crystal, system, theory, length of the Si-Br bond being cleaved [Å], MBO(Si–Br) for the breaking bond, length of the H-P bond being cleaved [Å], MBO(H–P) for the breaking bond, r(Si–P) for the bond being formed [Å], Mayer bond order between the bond-forming Si and P atoms
the transition state of the gas-phase protolysis SiBr4 + PH3 → PH2SiBr3 + HBr, singlet path, ωB97X-D3(BJ), 3.39, 0.14, 1.49, 0.72, 2.25, 0.93